When a neutral O vacancy defect in Zn₂La₂O₅ (Pnma) (at the O-rich extreme) is calculated with r2SCAN, the E_f is 4.88 eV.